Relaxed structures from a DFT study of F on N's site at the threading mixed (a+c) dislocation in GaN (P63mc)

They can include metastable forms and reference structures, such as a clean host or a free molecule. Learned potentials proposed many of the starting structures, and made any amorphous part.

The defect in the dipole's cell (FGa336N335), relaxed in r2SCAN:
672
Lattice="19.2073 -19.3712 2.4399 18.9034 19.3712 -3.2153 0 0 10.3674" pbc="T T T"
N 16.953 11.997 -1.863
N 21.706 9.215 -1.763
N 20.169 11.985 -1.752
N 23.337 11.994 -1.786
N 15.48 14.847 -1.809
N 18.731 14.767 -1.658
N 21.925 14.761 -1.634
Ga 28.063 7.413 -1.501
Ga 13.676 10.171 -1.548
Ga 15.291 7.293 -1.375
Ga 26.451 10.154 -1.365
N 20.635 17.533 -1.435
N 17.458 17.569 -1.448
Ga 16.89 10.122 -1.27
Ga 15.337 12.952 -1.315
Ga 24.907 7.428 -1.173
Ga 23.295 10.16 -1.167
Ga 24.939 12.913 -1.18
Ga 26.621 4.718 -1.091
Ga 18.54 7.352 -1.13
Ga 21.749 7.39 -1.069
Ga 20.11 10.135 -1.14
Ga 18.572 12.9 -1.125
Ga 21.773 12.908 -1.084
Ga 17.157 15.699 -1.002
Ga 20.326 4.612 -0.899
Ga 23.501 4.647 -0.92
Ga 20.361 15.672 -0.938
Ga 28.62 2.115 -0.76
Ga 25.467 1.914 -0.662
Ga 19.088 18.451 -0.72
Ga 35.353 0.973 -0.649
Ga 32.228 1.258 -0.614
Ga 19.142 1.819 -0.611
Ga 22.303 1.864 -0.612
Ga 30.317 -0.494 -0.46
N 32.667 4.815 -0.466
Ga 21.062 -0.931 -0.283
Ga 24.226 -0.891 -0.305
Ga 27.371 -0.805 -0.325
N 7.088 4.642 -0.283
Ga 34.199 3.785 -0.157
Ga 12.854 0.533 -0.122
N 10.359 4.575 -0.11
N 8.866 7.399 -0.062
Ga 26.22 -3.629 0.034
Ga 9.887 0.838 0.033
Ga 3.577 0.918 0.045
Ga 6.739 0.91 0.038
N 31.308 -4.386 0.123
N 10.525 10.212 0.102
N 12.119 7.326 0.224
Ga 16.794 -3.807 0.319
Ga 29.494 -3.538 0.253
Ga 5.453 3.696 0.258
Ga 8.659 3.663 0.331
Ga 31.024 4.064 0.293
Ga 28.027 -6.37 0.364
N 13.72 4.407 0.411
N 27.927 7.516 0.445
N 13.72 10.184 0.425
Ga 7.215 6.471 0.452
Ga 11.929 3.573 0.562
Ga 10.43 6.414 0.642
N 15.324 7.286 0.598
N 26.378 10.205 0.58
Ga 31.274 -6.281 0.729
N 12.203 -4.783 0.725
F 28.957 5.058 0.748
N 16.912 10.125 0.696
N 15.374 12.97 0.652
Ga 15.398 -6.599 0.828
N 18.555 7.333 0.833
N 24.87 7.425 0.773
N 20.107 10.138 0.817
N 23.266 10.171 0.783
N 18.57 12.918 0.835
N 24.887 12.954 0.769
N 10.643 -7.451 0.886
N 17.116 4.504 0.936
N 26.452 4.687 0.854
N 21.741 7.38 0.885
Ga 12.081 9.209 0.87
N 21.746 12.93 0.869
N 33.477 -1.645 1.007
N 23.454 4.631 1.032
Ga 13.671 6.29 1.023
Ga 29.574 6.832 0.991
N 17.135 15.725 0.959
N 20.325 15.704 1.018
N 20.334 4.582 1.061
Ga 27.984 9.318 1.072
Ga 13.692 12.062 1.075
N 7.552 -7.395 1.242
Ga 13.846 -4.075 1.184
Ga 33.131 -3.524 1.25
N 28.632 2.034 1.188
Ga 15.272 9.178 1.194
N 19.047 18.492 1.234
Ga 12.276 -6.595 1.332
N 9.227 -4.673 1.269
N 35.382 1.022 1.31
N 32.268 1.341 1.326
N 19.169 1.777 1.349
N 22.333 1.833 1.347
N 25.499 1.882 1.305
Ga 26.472 6.535 1.349
N 16.012 1.634 1.36
Ga 16.943 6.4 1.413
Ga 18.502 9.202 1.412
Ga 24.862 9.258 1.359
Ga 16.93 11.984 1.354
Ga 23.334 11.997 1.448
Ga 15.45 14.801 1.401
Ga 10.694 -9.254 1.505
N 6.162 -4.611 1.497
N 30.281 -0.476 1.458
Ga 23.345 6.488 1.542
Ga 21.704 9.231 1.467
Ga 20.153 11.98 1.474
N 11.206 -1.992 1.565
N 27.376 -0.873 1.626
Ga 15.593 3.507 1.591
Ga 27.848 3.674 1.592
Ga 20.173 6.452 1.563
Ga 18.703 14.746 1.564
Ga 21.902 14.749 1.595
N 8.062 -1.854 1.684
N 14.768 -1.37 1.709
N 17.907 -1.063 1.73
N 21.086 -0.97 1.674
N 24.249 -0.929 1.651
Ga 35.144 -0.856 1.735
Ga 25.016 3.729 1.724
Ga 9.166 -6.511 1.783
Ga 10.832 -3.829 1.85
N 4.901 -1.834 1.758
N 12.836 0.563 1.808
Ga 18.789 3.648 1.756
Ga 21.949 3.694 1.79
N 34.146 3.861 1.775
Ga 17.432 17.533 1.776
Ga 20.605 17.513 1.792
Ga 32.095 -0.551 1.888
N 19.878 -3.754 2.025
N 23.038 -3.714 1.954
N 26.246 -3.677 1.996
N 3.604 0.941 2
N 6.764 0.937 1.992
N 9.902 0.878 1.984
Ga 27.163 0.983 2.022
Ga 30.429 1.674 2.048
N 23.082 -14.723 2.115
Ga 7.768 -3.712 2.135
Ga 17.671 0.824 2.113
Ga 20.806 0.903 2.093
Ga 23.969 0.94 2.071
Ga 33.882 2.009 2.1
N 19.921 -14.72 2.174
N 24.835 -11.966 2.249
N 21.627 -6.489 2.19
N 24.821 -6.459 2.176
N 29.522 -3.546 2.204
N 5.477 3.719 2.216
N 30.939 3.857 2.203
N 16.818 -14.659 2.343
N 21.637 -11.979 2.26
N 23.274 -9.224 2.258
N 26.492 -9.192 2.322
N 28.063 -6.39 2.33
N 16.773 -3.889 2.256
Ga 4.632 -3.693 2.254
Ga 14.657 0.571 2.255
N 8.69 3.697 2.294
N 18.48 -11.967 2.411
N 20.097 -9.248 2.351
N 18.476 -6.541 2.369
Ga 19.559 -1.89 2.447
Ga 22.721 -1.845 2.397
Ga 25.885 -1.801 2.398
Ga 29.075 -1.644 2.369
Ga 12.883 -1.408 2.409
Ga 9.71 -1.007 2.386
Ga 6.525 -0.933 2.45
N 7.238 6.489 2.412
Ga 19.62 -18.454 2.513
Ga 16.395 -2.042 2.537
Ga 3.351 -0.924 2.485
N 11.962 3.594 2.52
N 16.94 -9.256 2.605
N 10.466 6.431 2.609
Ga 21.489 -15.684 2.713
N 15.334 -11.923 2.715
N 31.341 -6.287 2.707
Ga 21.496 -4.626 2.694
Ga 24.675 -4.586 2.676
Ga 11.567 1.696 2.717
Ga 2.056 1.847 2.723
Ga 8.39 1.816 2.725
Ga 5.22 1.85 2.707
Ga 32.595 4.655 2.687
Ga 18.358 -15.677 2.814
Ga 23.229 -12.906 2.845
Ga 23.242 -7.372 2.845
N 15.339 -6.567 2.767
Ga 27.939 -4.486 2.805
N 12.117 9.2 2.843
Ga 20.067 -12.919 2.925
Ga 21.701 -10.154 2.931
Ga 24.88 -10.123 2.91
Ga 20.092 -7.413 2.947
Ga 26.449 -7.321 2.904
Ga 18.392 -4.688 2.859
Ga 7.105 4.615 2.939
N 29.546 6.599 2.869
Ga 28.087 -10.109 3.038
N 13.785 -9.249 3.001
N 13.728 -3.787 3.001
N 13.733 6.298 3.001
N 27.959 9.256 3.015
N 13.717 12.07 3.049
Ga 16.937 -12.889 3.139
Ga 18.555 -10.165 3.103
Ga 29.681 -7.267 3.143
Ga 10.362 4.532 3.102
N 12.173 -11.926 3.19
Ga 16.971 -7.444 3.228
N 33.117 -3.53 3.203
Ga 8.853 7.383 3.154
N 15.304 9.173 3.167
N 12.214 -6.533 3.272
Ga 15.319 -4.728 3.327
N 26.444 6.495 3.294
N 24.845 9.237 3.306
Ga 10.49 10.2 3.314
N 16.955 11.993 3.321
Ga 15.421 -10.148 3.431
N 10.633 -9.213 3.448
Ga 31.357 -4.416 3.357
N 28.039 3.736 3.446
Ga 29.65 4.758 3.411
N 16.973 6.378 3.379
Ga 12.079 7.302 3.433
N 18.52 9.195 3.374
N 21.705 9.216 3.421
N 20.169 11.984 3.432
N 23.335 11.997 3.398
N 15.486 14.837 3.372
Ga 13.842 -12.823 3.549
N 15.534 3.516 3.53
N 20.172 6.426 3.52
N 23.328 6.45 3.493
N 18.732 14.766 3.526
N 21.924 14.762 3.549
Ga 13.756 4.419 3.647
Ga 13.676 10.17 3.636
Ga 13.84 -7.451 3.665
N 9.104 -6.467 3.727
N 35.11 -0.817 3.687
N 18.757 3.617 3.715
N 21.929 3.653 3.745
N 25.044 3.686 3.671
Ga 28.025 7.473 3.721
N 20.637 17.533 3.748
N 17.462 17.565 3.735
N 10.737 -3.744 3.786
N 32.079 -0.558 3.824
Ga 15.291 7.293 3.809
Ga 26.442 10.173 3.829
Ga 12.275 -10.107 3.86
Ga 16.89 10.12 3.914
Ga 15.34 12.947 3.869
Ga 12.352 -4.733 3.97
N 20.755 0.856 4.046
N 23.911 0.894 4.024
N 27.101 0.973 3.978
N 30.342 1.467 3.994
N 33.869 2.084 4.047
Ga 24.9 7.432 4.006
Ga 20.109 10.135 4.045
Ga 23.291 10.163 4.017
Ga 24.935 12.92 4.006
Ga 10.71 -7.417 4.131
N 7.702 -3.662 4.082
N 17.623 0.783 4.062
Ga 26.575 4.738 4.135
Ga 18.539 7.352 4.054
Ga 21.746 7.392 4.116
Ga 18.573 12.899 4.059
Ga 21.772 12.909 4.1
N 4.579 -3.651 4.206
Ga 33.461 -1.726 4.216
N 14.621 0.543 4.188
Ga 17.074 4.554 4.15
Ga 17.158 15.696 4.182
Ga 20.361 15.671 4.245
N 28.989 -1.725 4.322
N 12.829 -1.333 4.345
N 9.651 -0.955 4.346
Ga 20.319 4.613 4.29
Ga 23.482 4.652 4.28
N 19.509 -1.943 4.402
N 22.671 -1.893 4.351
N 25.84 -1.846 4.352
N 3.301 -0.882 4.439
N 6.468 -0.886 4.406
N 19.646 -18.423 4.469
Ga 7.566 -7.371 4.484
Ga 9.256 -4.692 4.512
N 16.393 -2.119 4.487
Ga 35.361 0.972 4.541
Ga 25.463 1.909 4.519
Ga 28.597 2.09 4.458
Ga 19.089 18.45 4.463
N 21.448 -4.665 4.646
N 24.648 -4.617 4.635
Ga 32.26 1.242 4.591
Ga 15.989 1.708 4.582
Ga 19.141 1.819 4.573
Ga 22.301 1.862 4.572
N 32.553 4.764 4.647
N 21.503 -15.66 4.666
Ga 6.15 -4.617 4.734
Ga 30.324 -0.467 4.71
N 11.506 1.78 4.676
N 2.009 1.889 4.676
N 5.177 1.891 4.662
N 8.352 1.865 4.681
N 18.35 -15.642 4.765
N 23.239 -12.889 4.8
N 23.224 -7.385 4.8
N 18.317 -4.745 4.804
N 27.93 -4.533 4.776
Ga 11.153 -2.076 4.798
N 20.061 -12.901 4.874
N 21.688 -10.15 4.882
N 24.886 -10.119 4.868
N 20.049 -7.431 4.894
N 26.454 -7.336 4.868
Ga 8.03 -1.885 4.91
Ga 14.739 -1.289 4.946
Ga 21.062 -0.932 4.902
Ga 24.224 -0.892 4.882
Ga 27.369 -0.81 4.875
N 7.087 4.642 4.901
N 18.521 -10.162 5.048
N 28.112 -10.11 5.004
Ga 4.869 -1.853 4.986
Ga 17.887 -1.002 4.952
Ga 34.165 3.793 4.983
N 16.912 -12.861 5.082
N 29.717 -7.284 5.116
Ga 12.854 0.533 5.061
N 10.358 4.576 5.074
N 8.865 7.399 5.121
Ga 18.11 -17.505 5.224
N 16.903 -7.475 5.171
Ga 23.015 -3.68 5.181
Ga 26.219 -3.631 5.22
Ga 9.887 0.838 5.216
Ga 3.576 0.919 5.229
Ga 6.738 0.911 5.221
Ga 23.112 -14.751 5.345
N 15.204 -4.817 5.265
N 31.311 -4.388 5.306
Ga 19.865 -3.716 5.258
N 10.525 10.213 5.285
Ga 19.958 -14.756 5.409
N 15.359 -10.165 5.372
Ga 21.627 -6.464 5.422
Ga 24.805 -6.43 5.402
Ga 29.501 -3.537 5.439
Ga 5.451 3.696 5.442
N 29.541 4.808 5.383
N 12.12 7.327 5.408
N 13.756 -12.838 5.484
Ga 21.665 -11.991 5.493
Ga 24.843 -11.975 5.474
Ga 23.28 -9.215 5.488
Ga 26.479 -9.186 5.543
Ga 28.028 -6.368 5.548
Ga 16.796 -3.805 5.502
Ga 8.659 3.664 5.515
Ga 16.856 -14.706 5.593
Ga 18.527 -11.991 5.648
Ga 20.123 -9.242 5.588
N 13.767 -7.483 5.604
Ga 18.498 -6.516 5.61
N 13.718 4.409 5.594
Ga 7.215 6.471 5.636
N 13.721 10.184 5.609
Ga 11.929 3.574 5.746
Ga 31.185 4.042 5.713
N 27.984 7.469 5.654
N 12.204 -10.139 5.8
Ga 16.986 -9.275 5.848
Ga 10.43 6.415 5.826
N 15.326 7.285 5.782
N 26.407 10.181 5.772
N 15.376 12.968 5.837
Ga 31.275 -6.283 5.913
N 12.205 -4.777 5.909
N 16.914 10.124 5.88
Ga 15.399 -11.989 5.959
Ga 15.401 -6.593 6.012
N 18.56 7.331 6.017
N 24.887 7.419 5.952
N 20.112 10.135 6.001
N 23.275 10.167 5.967
N 18.573 12.916 6.019
N 24.895 12.945 5.954
N 10.643 -7.44 6.07
N 17.124 4.504 6.121
N 26.593 4.7 6.063
Ga 29.616 6.58 6.062
N 21.754 7.375 6.07
Ga 12.081 9.209 6.053
N 21.75 12.927 6.053
N 17.137 15.724 6.143
Ga 13.85 -9.273 6.245
N 33.489 -1.669 6.177
N 20.355 4.581 6.248
N 23.516 4.625 6.227
Ga 13.671 6.29 6.207
N 20.327 15.702 6.202
Ga 28.023 9.276 6.262
Ga 13.693 12.061 6.259
N 7.546 -7.382 6.427
Ga 13.848 -4.069 6.368
Ga 33.137 -3.54 6.43
N 28.655 2.035 6.394
Ga 15.273 9.177 6.378
N 19.049 18.49 6.417
Ga 12.308 -11.927 6.459
Ga 12.278 -6.589 6.517
N 9.227 -4.668 6.453
N 35.391 1.017 6.496
N 32.302 1.276 6.514
N 16.014 1.633 6.543
N 19.171 1.777 6.532
N 22.337 1.832 6.529
N 25.503 1.876 6.475
Ga 26.496 6.545 6.54
Ga 24.874 9.253 6.541
Ga 16.932 11.983 6.538
N 30.301 -0.505 6.629
Ga 28.217 3.868 6.636
Ga 16.947 6.4 6.597
Ga 18.505 9.201 6.596
Ga 23.338 11.994 6.632
Ga 15.451 14.8 6.586
Ga 10.694 -9.242 6.687
N 6.16 -4.606 6.682
N 11.205 -1.989 6.749
Ga 20.182 6.451 6.747
Ga 23.364 6.483 6.728
Ga 21.711 9.227 6.651
Ga 20.155 11.978 6.658
Ga 18.704 14.745 6.747
N 24.249 -0.924 6.836
N 27.382 -0.843 6.822
Ga 15.603 3.505 6.778
Ga 21.904 14.747 6.779
N 8.062 -1.852 6.868
N 4.9 -1.833 6.942
N 14.768 -1.371 6.893
N 17.907 -1.063 6.914
N 21.087 -0.969 6.859
Ga 35.147 -0.861 6.916
Ga 18.804 3.649 6.941
Ga 25.13 3.731 6.899
N 34.164 3.861 6.919
Ga 9.165 -6.505 6.967
Ga 10.833 -3.827 7.034
N 12.837 0.564 6.991
Ga 21.989 3.695 6.973
Ga 17.435 17.533 6.96
Ga 20.606 17.511 6.976
N 23.038 -3.712 7.137
Ga 32.117 -0.598 7.079
N 18.064 -17.457 7.177
N 19.877 -3.755 7.209
N 26.248 -3.669 7.181
N 3.606 0.941 7.184
N 6.765 0.938 7.176
N 9.902 0.879 7.168
Ga 27.174 1.043 7.206
Ga 30.431 1.548 7.227
N 23.079 -14.723 7.299
Ga 7.768 -3.71 7.319
Ga 17.673 0.824 7.296
Ga 20.81 0.906 7.277
Ga 23.978 0.95 7.252
Ga 33.885 2.009 7.28
N 19.912 -14.72 7.358
N 21.637 -11.979 7.444
N 24.834 -11.965 7.432
N 23.274 -9.223 7.442
N 21.627 -6.489 7.374
N 24.822 -6.456 7.36
N 16.773 -3.889 7.439
Ga 4.63 -3.69 7.439
N 29.522 -3.545 7.385
Ga 14.658 0.572 7.438
N 5.478 3.72 7.4
N 16.799 -14.654 7.531
N 20.096 -9.248 7.535
N 26.492 -9.192 7.505
N 28.063 -6.389 7.513
N 8.691 3.698 7.477
N 31.128 3.655 7.503
N 18.48 -11.969 7.593
N 18.475 -6.544 7.554
Ga 19.56 -1.889 7.631
Ga 22.723 -1.842 7.58
Ga 25.891 -1.787 7.578
Ga 29.069 -1.644 7.554
Ga 12.883 -1.406 7.592
Ga 9.709 -1.006 7.57
Ga 6.524 -0.931 7.634
N 7.238 6.489 7.596
Ga 19.621 -18.452 7.697
Ga 16.395 -2.042 7.721
Ga 3.351 -0.923 7.668
N 11.963 3.594 7.704
N 16.936 -9.264 7.79
N 10.466 6.431 7.792
Ga 21.485 -15.683 7.896
N 15.333 -11.948 7.902
N 31.342 -6.287 7.891
Ga 21.497 -4.625 7.878
Ga 24.677 -4.581 7.859
Ga 11.568 1.697 7.901
Ga 2.057 1.847 7.907
Ga 8.391 1.817 7.908
Ga 5.22 1.851 7.891
Ga 18.346 -15.676 7.998
Ga 23.229 -12.906 8.029
Ga 23.243 -7.37 8.029
N 15.34 -6.567 7.95
Ga 18.391 -4.69 8.043
Ga 27.939 -4.484 7.989
Ga 32.697 4.643 7.973
N 29.557 6.451 8.016
N 12.117 9.201 8.026
Ga 20.067 -12.919 8.108
Ga 21.701 -10.154 8.115
Ga 24.88 -10.122 8.093
Ga 20.092 -7.413 8.131
Ga 26.449 -7.32 8.087
Ga 7.106 4.615 8.123
Ga 28.087 -10.109 8.221
N 13.785 -9.247 8.185
N 13.729 -3.787 8.187
N 13.733 6.298 8.186
N 27.975 9.22 8.202
N 13.716 12.071 8.233
Ga 16.944 -12.889 8.331
Ga 18.555 -10.167 8.288
Ga 29.681 -7.266 8.327
Ga 10.363 4.532 8.286
Ga 8.853 7.383 8.338
N 12.211 -11.897 8.387
Ga 16.969 -7.449 8.412
N 33.12 -3.534 8.385
N 15.304 9.174 8.35
N 12.216 -6.534 8.457
Ga 15.32 -4.729 8.511
Ga 31.361 -4.416 8.544
N 26.442 6.488 8.481
N 24.847 9.231 8.487
Ga 10.49 10.2 8.497
Ga 15.412 -10.158 8.612
N 10.641 -9.215 8.629
N 28.148 3.792 8.612
N 16.973 6.379 8.563
Ga 12.079 7.302 8.617
N 18.52 9.195 8.557
Ga 13.832 -12.839 8.722
N 15.537 3.516 8.715
Ga 29.873 4.607 8.666
N 20.174 6.426 8.704
N 23.333 6.45 8.678
Ga 13.842 -7.454 8.849
N 25.071 3.679 8.84
Ga 13.757 4.418 8.83
N 9.107 -6.468 8.911
N 35.113 -0.819 8.869
N 18.761 3.617 8.898
N 21.939 3.652 8.924
N 10.738 -3.744 8.97
N 32.083 -0.574 9.016
Ga 12.272 -10.117 9.056
Ga 12.352 -4.734 9.154
N 17.625 0.783 9.246
N 20.756 0.858 9.23
N 23.914 0.898 9.21
N 27.104 0.993 9.166
N 30.304 1.354 9.16
N 33.862 2.091 9.23
Ga 10.711 -7.422 9.313
N 7.704 -3.663 9.265
Ga 17.077 4.554 9.333
N 4.582 -3.654 9.39
Ga 33.47 -1.725 9.411
N 14.621 0.543 9.372
N 22.672 -1.892 9.535
N 25.84 -1.842 9.532
N 28.983 -1.749 9.51
N 12.829 -1.333 9.528
N 9.651 -0.955 9.53
N 19.509 -1.943 9.586
N 3.303 -0.884 9.623
N 6.468 -0.886 9.59
N 19.65 -18.425 9.652
Ga 7.576 -7.386 9.667
Ga 9.257 -4.695 9.696
N 16.393 -2.121 9.672
N 21.507 -15.661 9.849
N 21.448 -4.664 9.83
N 24.648 -4.615 9.819
Ga 15.99 1.707 9.766
N 5.178 1.89 9.845
N 18.361 -15.645 9.946
Ga 6.154 -4.623 9.917
N 11.506 1.779 9.859
N 2.01 1.888 9.86
N 8.352 1.864 9.865
N 23.239 -12.889 9.983
N 23.224 -7.385 9.983
N 18.316 -4.745 9.988
N 27.926 -4.538 9.96
Ga 11.153 -2.076 9.982
N 20.062 -12.901 10.058
N 21.688 -10.15 10.066
N 24.886 -10.119 10.051
N 20.049 -7.431 10.078
N 26.453 -7.337 10.051
Ga 8.03 -1.886 10.094
Ga 14.739 -1.29 10.13
Ga 17.887 -1.003 10.136
N 18.521 -10.163 10.232
N 28.112 -10.11 10.187
Ga 4.871 -1.855 10.17
N 16.915 -12.862 10.272
N 29.716 -7.284 10.3
Ga 18.115 -17.508 10.409
N 16.902 -7.477 10.354
N 15.203 -4.822 10.449
Ga 19.864 -3.716 10.441
Ga 23.015 -3.68 10.364
Ga 23.114 -14.75 10.528
Ga 19.964 -14.756 10.592
N 15.357 -10.171 10.552
Ga 21.627 -6.464 10.606
Ga 24.805 -6.429 10.585
N 13.761 -12.872 10.659
Ga 21.665 -11.991 10.677
Ga 24.843 -11.975 10.658
Ga 23.28 -9.214 10.672
Ga 26.478 -9.187 10.727
Ga 16.868 -14.713 10.768
Ga 18.528 -11.99 10.835
Ga 20.122 -9.242 10.772
N 13.764 -7.494 10.79
Ga 18.497 -6.517 10.793
N 12.201 -10.164 10.999
Ga 16.984 -9.278 11.03
Ga 15.392 -11.992 11.141
Ga 13.845 -9.288 11.427
Ga 12.267 -11.977 11.595
N 18.064 -17.459 12.362
